Calculated properties

Within DD-PBE0 on HSE06 geometries, Fe on Ga's site next to Ge on Ga's site in wurtzite GaN [P63mc] (charge 0, spin 2, about C1 symmetry, nucleus: Ga with 4 N at 1.92 to 1.96 Å, 3.15 Å from the atom with the most spin, the lower in isotropic coupling's size of 2 such) is found to have an e²qQ/h for ⁶⁹Ga of -8.91 MHz and a net unpaired spin inside the atomic Voronoi polyhedron of 0.009 electrons.
A Fe substitutional on Ga neighboring a Zn substitutional on Ga in β-gallium sesquioxide [C2/m] (charge 0, spin 2, on the Ga site with 4 O at a mean 1.84 Å and the Ga site with 6 O at a mean 2.00 Å, about C1 symmetry, nucleus: Ga with 6 O at 1.92 to 2.06 Å, 3.07 Å from the atom with the most spin) was studied in PBEsol on HSE06 geometries, where its e²qQ/h for ⁶⁹Ga equals 18.0 MHz and its net unpaired spin inside the atomic Voronoi polyhedron equals 0.008 electrons.